DFT results

- RbWAsO$_6$ [P312, #149]: r2SCAN + SOC valence spin splitting 61 meV, conduction spin splitting 0.00 meV, conduction spin splitting coefficient α 0.06 eV Å
- β-NaFeO2-type CdGeN$_2$: r2SCAN + SOC valence spin splitting 0.00 meV, conduction spin splitting 0.00 meV
- C$_4$H$_{24}$B$_2$MgN$_4$ [P2$_1$2$_1$2, #18]: r2SCAN + SOC valence spin splitting 0.00 meV, conduction spin splitting 0.00 meV
- TlSb$_5$S$_8$ [Pc, #7]: r2SCAN + SOC valence spin splitting 4 meV, conduction spin splitting 57 meV
- ThSn$_2$F$_8$ [C2/m, #12]: r2SCAN + SOC valence spin splitting 0.00 meV, valence spin splitting coefficient α 0.00 eV Å, conduction spin splitting 0.00 meV, conduction spin splitting coefficient α 0.00 eV Å
- Zn$_2$Ge$_3$O$_8$ [P4$_3$32, #212]: r2SCAN + SOC valence spin splitting 0.00 meV, conduction spin splitting 0.00 meV
- UAs$_2$O$_6$ [C2/m, #12]: r2SCAN + SOC valence spin splitting 0.00 meV, valence spin splitting coefficient α 0.00 eV Å, conduction spin splitting 0.00 meV, conduction spin splitting coefficient α 0.00 eV Å
- C7H5Cl3O [P21/c]: r2SCAN + SOC valence spin splitting 0.00 meV, valence spin splitting coefficient α 0.00 eV Å, conduction spin splitting 0.00 meV, conduction spin splitting coefficient α 0.00 eV Å
- Rb$_2$VOF$_5$ [I4mm, #107]: r2SCAN + SOC valence spin splitting 0.00 meV, conduction spin splitting 0.00 meV
- C$_5$H$_5$NO$_3$SZn [P2$_1$/c, #14]: r2SCAN + SOC valence spin splitting 0.00 meV, valence spin splitting coefficient α 0.00 eV Å, conduction spin splitting 0.00 meV, conduction spin splitting coefficient α 0.00 eV Å
- Li$_2$PbF$_6$ [P$\bar{3}$1m, #162]: r2SCAN + SOC valence spin splitting 0.00 meV, valence spin splitting coefficient α 0.00 eV Å, conduction spin splitting 0.00 meV, conduction spin splitting coefficient α 0.00 eV Å
- La2(CN2)NCl [Cmmm]: r2SCAN + SOC valence spin splitting 0.00 meV, valence spin splitting coefficient α 0.00 eV Å, conduction spin splitting 0.00 meV, conduction spin splitting coefficient α 0.00 eV Å